Computed values

At the GGA-PBE level, an atomically thin sheet of MoWS₂Se₂ (biaxial in-plane strain ε = +2.25%) (remark: without LO-TO splitting) shows a highest Γ-point phonon frequency of 395 cm-1. At the MACE-MPA-0 (machine-learned potential) level, CuPt-ordered copper gallium sulfide shows a ΔHf of -0.42 eV/atom. At the r2SCAN+D3(BJ) level, YSc2GaN4 (I4/mmm) shows a volume of 11.7 Å^3/atom. According to LDA (VWN), tetragonal Ga₄InSb₅ (I4̄m2) has a theoretical energy gap of 0.00 eV. According to HSE06@PBE, trigonal SnHfS₄ (P3̄m1) (ε_biax = +1.6% in the (0001) plane, all other strains zero) has a theoretical energy gap of 1.79 eV. According to r²SCAN, tetragonal HgCdSTe (P4/mmm) (in the unit cell of GeHgSTe) (remark: doubtful) has an avg. Fermi velocity vF of 8.930 10⁵ m/s. At the PET-OMat-S (machine-learned potential) level, tetragonal BaTiO3 (P4mm) (+3.6% shear strain between [110] and [001]) (remark: doubtful: the cells may differ in a second way, such as a distortion that only some of them made, so their differences needn't come from the stated change) shows a strain energy of 1.906 meV/atom and a tangential stress of 2.639 GPa. According to revTPSS, rhombohedral Zn₂Cd₃S₃Se₂ (R3m) has an orientationally averaged effective hole mass (harmonic average) of 0.289 mₑ. According to GGA-PBE, tetragonal ZrNbO₄ (P4/mmm) (+1.2% uniaxial deformation along [110]) has a theoretical energy gap of 0.00 eV. At the GGA-PBEsol level, Ga2Al2P3As (Pm) shows an electron effective mass of 0.31 mₑ. According to GGA-PBE, trigonal GaInAs₂ (P3m1) has a ΔHf of -0.26 eV/atom. At the PET-OMat-S (machine-learned potential) level, orthorhombic CdHg₂SeTe₂ (Imm2) (remark: without LO-TO splitting) shows a highest Γ-point phonon frequency of 152 cm-1.